pyridine adsorbed on hydroxylated wurtzite ZnO(10-10), with 3.0 terminal OH, 3.0 bridging OH and 3.0 H2O per nm², coverage 0.75 per nm², intact / r2SCAN+rVV10 / net Bader charge on the adsorbate: 0.04 e / vacuum level shift on adsorption: -0.40 eV